Computed values

[PBEsol] Pd5Ni (P4/mmm, #123), (110) surface plane, 3.8 Å film: specific surface energy = 1.98 J/m²
[r²SCAN] Ag2CdI4 (I-42m, #121), (101) surface plane, 17.0 Å film: specific surface energy = 0.11 J/m²
[SOGGA] RbSbF3Br (P-1, #2), (010) surface plane, 6.8 Å film (remark: doubtful: it includes the strain energy of another functional's geometry): specific surface energy = 0.15 J/m²
[BEEF-vdW] Sr3Cu2Sn4 (C2/m), (001) surface, 9.1 Å film (remark: doubtful: it includes the strain energy of another functional's geometry): specific surface energy = 0.65 J/m²
[PBEsol] CaPt4Ge2 (P42/mnm, #136), (001) surface plane, 5.9 Å film: specific surface energy = 1.53 J/m²
[SevenNet-l3i5 (machine-learned potential)] Ba3Mg2As4 (C2/m, #12), (010) surface plane, 4.5 Å film: specific surface energy = 0.51 J/m²
[r²SCAN] PtBiSb (P213, #198), (001) surface plane, 13.2 Å film: specific surface energy = 0.69 J/m²
[rev-vdW-DF2] Hf4CN3 (P-3m1), (10-10) surface, 13.6 Å film (remark: doubtful: it includes the strain energy of another functional's geometry): specific surface energy = 2.70 J/m²
[PBEsol] ZrRh5Al4 (P4/mmm, #123), (101) surface plane, 8.7 Å film: specific surface energy = 2.66 J/m²
[PET-OMat-S (machine-learned potential)] TiCo2Al2 (R3m, #160), (11-20) surface plane, 8.2 Å film (remark: doubtful: the cells may differ in a second way, such as a distortion that only some of them made, so their differences needn't come from the stated change): specific surface energy = 1.41 J/m²
[vdW-DF2] RuGeSi (P4/nmm, #129), (001) surface plane, 21.5 Å film (remark: doubtful: it includes the strain energy of another functional's geometry): specific surface energy = 0.47 J/m²
[BEEF-vdW] La2AgCu (Pmc21, #26), (110) surface plane, 7.3 Å film (remark: doubtful: it includes the strain energy of another functional's geometry): specific surface energy = 0.95 J/m²